At the DFT (r2SCAN) level, SrAg$_{2}$GaSn (I4mm) (remark: metallic, and in good metals electrons carry most of the heat) shows a bulk over shear modulus of 3.10, a longitudinal sound speed of 3.52 km/s, a transverse sound speed of 1.67 km/s, a mean sound speed of 1.88 km/s, a Debye temperature of 195 K and a minimum lattice thermal conductivity of 0.46 W/(m K).

At the DFT (r2SCAN) level, BaPd$_{4}$SbAs$_{2}$ (P4/mmm) shows a bulk over shear modulus of 3.93.

At the r2SCAN+rVV10 level, In4SnGeSe8 (R3m) shows a bulk over shear modulus of 11.4.

According to r2SCAN+rVV10, La$_{6}$IrSe$_{5}$ (C2/m) has a bulk over shear modulus of 1.95.

According to r2SCAN+U, Ca$_{2}$CoRuO$_{6}$ (P$\bar{1}$) has a bulk over shear modulus of 2.44, a longitudinal sound speed of 7.29 km/s, a transverse sound speed of 3.75 km/s, a mean sound speed of 4.20 km/s, a Debye temperature of 558 K and a minimum lattice thermal conductivity of 1.6 W/(m K).

At the DFT (r2SCAN) level, CaHf$_{2}$Ir$_{3}$ (P4/mmm) (remark: metallic, and in good metals electrons carry most of the heat) shows a bulk over shear modulus of 2.64, a longitudinal sound speed of 3.81 km/s, a transverse sound speed of 1.91 km/s, a mean sound speed of 2.15 km/s, a Debye temperature of 242 K and a minimum lattice thermal conductivity of 0.61 W/(m K).

At the DFT (r2SCAN) level, LaPdZnGe$_{2}$ (I$\bar{4}$m2) shows a bulk over shear modulus of 2.42.